Simulation summary

HCOOH* → COOH* + H* on Rh(211) precovered with 9.4 CO/nm², slab cell with a surface area of 1.07 nm² | harmonic transition-state theory on optB88-vdW//rev-vdW-DF2 (remark: the same calculation in rev-vdW-DF2 missed its lab check on clean surfaces' barriers; the barrier may be too high, as the path starts above the reactants' lowest state) | log10 of the forward rate constant in s⁻¹ at 200 °C: 2.4 | log10 of the forward rate constant in s⁻¹ at 300 °C: 4.1 | log10 of the forward rate constant in s⁻¹ at 400 °C: 5.4
bare Nb(110) substrate, ordered monolayer of the carboxylic acid C5H10O2 (R-COOH → RCOO* + ½ H2, R = butyl) | BEEF-vdW on rev-vdW-DF2 geometries (remark: this kind of calculation missed its lab check; at one density or more, a carboxylate has bent over, and binds through its carbon too) | optimal packing density among 3.72, 4.34 and 5.21 (lowest energy per molecule): 3.72 molecules/nm²
amorphous oxide with a metal composition of In:Ga:Zn = 2:1:3, Ga atom (bonded to 5 O; 2.69 Å from the defect) at an O vacancy holding one H (charge +1; as H on metal; the missing O was bonded to 3 In; nearest metals In at 2.1 Å, In at 2.2 Å, In at 2.6 Å, Ga at 2.7 Å and Ga at 3.2 Å) | r²SCAN (remark: not checked against measurements; a learned potential made the glass; without the cell's charged background, about 0.2 eV higher per unit of positive charge; with the core hole its sign may differ) | initial-state contribution to the Ga 1s binding energy shift from the average over Ga atoms in the defect-free film: -0.08 eV | initial-state Ga 1s core-level shift (CLS) from the same atom's binding energy in the pristine structure: 0.12 eV
gaseous BCl3(py), name: trichloro(pyridine)boron | G0W0@ωB97X-D3(BJ)//ωB97X-D3(BJ) | binding energy of occupied level 13, counted from the highest, with levels of like energy grouped: 17.2 eV | binding energy of occupied level 14, counted from the highest, with levels of like energy grouped: 17.7 eV | binding energy of occupied level 15, counted from the highest, with levels of like energy grouped: 17.8 eV | binding energy of occupied level 16, counted from the highest, with levels of like energy grouped: 19.6 eV
sphalerite ZnSe, point defect P_Zn, q = +1, no scattering by free electrons or holes | PBEsol (partly with r2SCAN force constants) + T-matrix and Boltzmann transport (remark: the same calculation in r2SCAN missed its lab check on dopants that give free carriers; the defect's scattering is probably a little low; from a small supercell, whose images affect the defect strongly) | κ_L at 300 K with 1 × 10¹⁷ defects/cm³: 18.1 W m⁻¹ K⁻¹ | phononic thermal conductivity at 300 K with 1 × 10¹⁸ defects per cubic centimeter: 17.4 W m⁻¹ K⁻¹ | lattice heat conductivity for 1 × 10¹⁹ defects per cubic centimeter at 300 K: 14.4 W m⁻¹ K⁻¹ | κ_L at 300 K with 1 × 10²⁰ defects/cm³: 8.71 W m⁻¹ K⁻¹ | κ_lat(300 K) at a defect concentration of 1×10²¹ cm⁻³: 3.44 W m⁻¹ K⁻¹
(010) face of orthorhombic NiSi (Pnma, b shortest), initially bare, with oxygen adsorbed at an areal density of 10.6 atoms nm⁻², 1.13 nm² slab cell | RPBE//r2SCAN+rVV10 (remark: a rebuilt layer, which a real surface needn't reach; the starting surface has a lower form) | surface work function: 5.66 eV | ΔΦ relative to the unmodified surface: 1.12 eV
β-Ga2O3(010) covered by 5.8 terminal OH and 5.8 bridging OH groups per nm², etch step *Ga + *OH + HF(g) + HF(g) → *Ga-F + HF(g) + H2O(g) (HF turning OH into H2O, with a second HF as the proton's relay), A_cell = 1.37 nm² | HSE06-D3(BJ)//r2SCAN+rVV10 (remark: not checked against measurements; a better way to the gas may need less) | energy change on desorption of both gaseous product molecules: 1.97 eV
AlH3(N(CH3)3) adsorbed on Al/Ni-terminated NiAl(110) precovered with 3.0 Me-amd per nm², 1.64 nm² cell, Me-amd: N,N'-dimethylacetamidinate | r2SCAN+rVV10//rev-vdW-DF2 (remark: the same calculation in rev-vdW-DF2 missed its lab check on clean surfaces) | adsorption energy (negative values indicate binding): -0.43 eV
the reaction MoF5* + SiH3* → MoF4* + SiH3F* on Mo/Si-terminated tetragonal MoSi2(110) | r2SCAN+rVV10//rev-vdW-DF2 (remark: the same calculation in rev-vdW-DF2 missed its lab check; a lower path, on which other bonds change too, may exist) | activation energy relative to the separately adsorbed reactants: 0.77 eV
LaF3(0001), ligand transfer F* + SiFCl3 → Cl* + SiF2Cl2, which hands Cl to a top La atom (originally bonded to 9 F), 1.33 nm² slab cell | rev-vdW-DF2//r2SCAN+rVV10 (remark: r2SCAN+rVV10 missed its lab check on barriers; a lower path may exist; other bonds change too) | activation barrier relative to the adsorbed state: 0.39 eV | TS energy relative to separated reactants: -0.15 eV | activation energy of the reverse reaction, measured from the adsorbed products: 0.77 eV
Ir(111), with a quarter layer of O in fcc hollows (2×2), band of the Ru-C stretch of CH bonded to two C and Ru (one mode per cell) at the reacting site after the step RuCp2 → C10H9Ru* + H* (RuCp2 dissociates at a C-H bond of a ring), 1.0 nm² cell | r2SCAN+rVV10 (remark: not checked against measurements; the product may have lower forms) | infrared intensity I_⊥ (per cell, field perpendicular to the surface plane): 13 km/mol
second transition state in the aqueous cleavage of the Si-O bond of Si(OH)3-OTi(OH)3 (a cluster model of a silicate of Ti) by water (helped by H3PO4), 3 further explicit waters, etchant at 1 mol/L, associative path; at this point: Si-O breaks | ωB97M-V/SMD//B3LYP-D4 | Wiberg bond index of the Si–O bond to the leaving group: 0.23 | IAO net charge q(Si) of the central atom: 1.89 e | net atomic charge of the leaving O from IAO population analysis: -0.69 e
elementary step *PtF6 + *Si(CH3)3 → *PtF5 + *SiF(CH3)3 on the Pt(111) surface | harmonic transition-state theory on optB88-vdW//rev-vdW-DF2 (remark: the same calculation in rev-vdW-DF2 missed its lab check on barriers; the saddle is only one stage's, and another may be higher; a lower minimum lies just before the saddle; DFT didn't follow the whole path) | lg(k_f/s⁻¹) at 200 °C, site-normalised, unit coverages: 6.9 | lg(k_f/s⁻¹) at 300 °C, site-normalised, unit coverages: 7.8 | lg(k_f/s⁻¹) at 400 °C, site-normalised, unit coverages: 8.5
monolayer MoS2, one impact of a neutral 50 eV Ar atom, incident axis tilted 75° from the surface normal, two top-layer S atoms 1.74 and 1.81 Å off axis, slab T = 0 K, depth from the top host atom (+ below, − above) | r2SCAN molecular dynamics (remark: one trajectory, not a mean) | instantaneous projectile kinetic energy (t = 125.6 fs): 46.74 eV
O vacancy near the interface of HfO2 on SiO2 on Si(110), at 0.3 Å from interface 2 into a-SiO2 (first a-SiO2/HfO2 interface), site bonded to 1 Hf plus 1 Si | HISS (remark: one site in one model; includes a wider rearrangement of the stack; not converged with the cell's size; the same calculation in HSE06 missed its lab check) | U_eff = E(q+1) + E(q−1) − 2E(q) at q = +1: -1.49 eV
V_N–F complex near the Si3N4/polar GaN interface, 6.0 Å inside GaN from interface 2, Si3N4/GaN on the (000-1) N face | HSE (remark: one site in one model; a metastable level; this method missed its lab check) | defect transition level (+2/+1) above E_V of GaN: 2.88 eV | defect transition level (+1/0) above E_V of GaN: 2.32 eV
gas-phase abstraction Si(CH3)3(N(CH3)2) + NH2 → Si(CH2)(CH3)2(N(CH3)2) + NH3 | ωB97M-V//ωB97X-D3(BJ) (remark: this method missed its lab check on activation energies) | enthalpy of activation at 298 K (doublet pathway, from separated reactants): 31.3 kJ/mol
the reaction RuO4* → RuO3* + O* on Ru/Si-terminated CsCl-type RuSi(110) precovered with 4.1 I per nm², 0.97 nm² cell | rev-vdW-DF2 (remark: this method missed its lab check on clean surfaces' barriers; the surface itself rearranges; the layer rearranges into a higher form than its reference, and a lower one may exist; an earlier saddle may be higher) | E_a from the adsorbed reactant: 0.04 eV | E_a,app (from the gas-phase reactant): -3.65 eV | change in transition-state energy from the clean surface, with both energies relative to the gas: 0.20 eV
reaction Hf(NH2)CpCl3* → Hf(NH2)CpCl2* + Cl* on Hf/N-terminated HfN(100) | RPBE//rev-vdW-DF2 (remark: this method puts whole depositions too far uphill) | surface reaction energy ΔE, each adsorbate in its own cell: -0.40 eV
rearranged form of amorphous Al2O3 with F, one impact of a neutral 15 eV Ar atom, incident along the normal, aimed at a point 0.1 Å from the highest Al atom, on a line that passes 0.84 Å from F 1.3 Å above the top and 0.10 Å from Al at the top, slab at 0 K, depths below the host's highest atom, negative above it | r2SCAN molecular dynamics (remark: one trajectory, not a mean; a learned potential made the glass) | projectile depth position (t = 1.3 fs): -4.46 Å | projectile depth position (t = 8.9 fs): -3.81 Å | projectile depth position (t = 16.7 fs): -3.16 Å | projectile depth position (t = 23.5 fs): -2.66 Å | projectile depth position (t = 25.5 fs): -2.53 Å | projectile depth position (t = 37.2 fs): -1.96 Å
reaction Co(EtCp)* + O* → Co(cyclo[C(CHCH3)CHCHCHCH])* + OH* on Co(0001) | harmonic transition-state theory on RPBE//rev-vdW-DF2 (remark: an adsorbate's ring lies on the surface, and has nearly left its metal) | common logarithm of the rate constant of the back reaction in s⁻¹ per site, at 300 °C and unit coverages: 13.1
cubic ordered ZnSe0.25S0.75 (space group P-43m), point defect C_Zn, chemically ordered alloy, elemental reservoirs (Δμ_i = 0 for all species) | HSE (remark: not checked against measurements) | defect formation energy at mid-gap: 6.57 eV | lowest-formation-energy charge state at midgap: 1 e | defect formation energy of the +2 charge state for E_F at the valence band edge: 4.08 eV | defect formation energy of the +1 charge state for E_F at the valence band edge: 5.06 eV | defect formation energy of the -1 charge state for E_F at the valence band edge: 8.55 eV | defect formation energy of the -2 charge state for E_F at the valence band edge: 11.11 eV
amorphous oxide with a metal composition of In:Ga:Zn = 2:3:1, O atom (bonded to 3 Ga; 3.05 Å from the defect) at an O vacancy holding two H (charge +2; as one H on metal and a hydroxyl; the missing O was bonded to 1 In, 2 Ga and 1 Zn; nearest metals Ga at 1.8 Å, Ga at 2.3 Å, In at 2.4 Å, Zn at 2.8 Å and Ga at 3.4 Å) | HSE06 on r2SCAN geometries (remark: such values missed their lab check; a learned potential made the glass) | ¹⁷O quadrupolar coupling constant C_Q: 6.17 MHz
Ga vacancy near the interface between Al2O3 and As-terminated In0.5Ga0.5As(001), 2.4 Å into the In0.5Ga0.5As from interface 2, lower As-terminated (001) In0.5Ga0.5As surface against Al2O3, 4 As nearest neighbours | HSE (remark: one site in one model) | net spin moment, q = -2: 1 μ_B | shortest distance between As atoms on opposite sides of the vacancy, charge state -2: 3.09 Å | max. Hirshfeld spin per atom (As, q = -2): 0.60 μ_B
the aqueous oxidation of the In-P bond of In(OH)2(H2O)-PH2 (a cluster model of InP) by HO2⁻, 3 further explicit waters, etchant at 1 mol/L, multistep oxidation | ωB97M-V/SMD//B3LYP-D4 (remark: this method missed its lab check; includes the metal's uptake of water; the metal may hold too few waters) | G_rel of the 3rd TS (In–P bond scission with H transfer, T = 25 °C, zero at isolated reactants): -314.3 kJ/mol
orthorhombic PdSi (space group Pnma) | RPBE on rescaled r2SCAN geometries (remark: not checked against measurements) | area-normalized bulk ballistic conductance G_bal/A along [010] at 300 K: 0.486 ×10¹⁵ S/m²
2H-AlN, H_i–Zn_Al center, total spin moment of 1 μB in the +1 charge state and 0 μB in the 0 charge state | HSE (remark: such barriers missed their lab check, and real ones can be far lower) | classical thermal barrier for hole capture from the 1D configuration-coordinate model, starting charge state 0: 0.09 eV
aqueous cleavage of the In-O bond of In(OH)2(H2O)-OGa(OH)2(H2O) (a cluster model of an oxide of In, Ga, Zn or Sn, such as IGZO or ITO) by H2O2 (keeping its O-O bond), 3 additional explicit water molecules, 1 M etchant, pathway in which the metal first binds the incoming group | ωB97M-V/SMD//B3LYP-D4 (remark: this method missed its lab check; includes the metal's uptake of water; the metal may hold too few waters; forms with a further bridge, which can be much lower, were left out) | Gibbs free energy of the reactant complex relative to the separated reactants at 25 °C: -46.0 kJ/mol | G(TS3, In-O breaking) − ΣG(isolated reactants) at 25 °C: -6.7 kJ/mol
amorphous Ga-Zn oxide (Ga:Zn = 2:1), O atom (bonded to 2 Ga and 1 Zn; 2.98 Å from the defect) at interstitial H (charge -1; as H on metal; nearest metals Ga at 1.6 Å, Zn at 1.8 Å, Ga at 2.9 Å, Ga at 3.2 Å and Zn at 3.2 Å) | HSE06 on r2SCAN geometries (remark: such values missed their lab check; a learned potential made the glass; usually not the lowest form at this charge) | ¹⁷O quadrupolar coupling constant C_Q: 5.15 MHz
AlH(CH3)2I* + Cu* → Al(CH3)2I* + CuH* on η2-CuAl(001) (axes b < c < a) with mixed Al/Cu termination | RPBE//rev-vdW-DF2 (remark: this method puts whole depositions too far uphill) | surface reaction energy ΔE, each adsorbate in its own cell: -0.39 eV
V_N + H near the Si3N4/Si(001) interface, distance from interface 1 into the amorphous Si3N4: 3.7 Å | HSE (remark: one site in one model; the passivant doesn't stay bonded at the defect; its depth differs with its charge; this method missed its lab check) | isotropic 29Si hyperfine parameter at the most spin-polarized atom in charge state +1: -386.8 MHz
bare Cu(100), ordered monolayer of the phosphonic acid C12H24F3O3P (R-PO(OH)2 → RPO3H* + ½ H2, R = 12,12,12-trifluorododecyl), 4.51 molecules per nm², 2 per cell | BEEF-vdW on rev-vdW-DF2 geometries (remark: this kind of calculation missed its lab check; such changes were mostly too negative) | ΔWF upon coating: 0.87 eV